Calculated properties

S incorporated on the O sublattice in IGZO (InGaZnO₄) in #10 (row-wise ordering of Ga and Zn, pseudo-Cs defect with charge q = +1 and electron spin S = 1/2, O lattice site with a coordination shell of 2 Ga and 2 Zn at ⟨d⟩ = 2.03 Å) was studied in PBEsol on HSE06 geometries (remark: this charge is never the stable one), where its total spin-up minus spin-down population of the Ga atoms equals 0.00 electrons, its total spin-up minus spin-down population of the In atoms equals 0.00 electrons, its total spin-up minus spin-down population of the O atoms equals 0.49 electrons, its total spin-up minus spin-down population of the S atoms equals 0.42 electrons and its total spin-up minus spin-down population of the Zn atoms equals 0.09 electrons. Li incorporated on the Ga sublattice in wurtzite gallium nitride in #186 (-1 charge state, S = 1/2, near-C3v symmetry) was studied in r²SCAN on HSE06 geometries, where its total spin-up minus spin-down population of the Ga atoms equals -0.03 electrons, its total spin-up minus spin-down population of the Li atoms equals 0.01 electrons and its total spin-up minus spin-down population of the N atoms equals 1.01 electrons.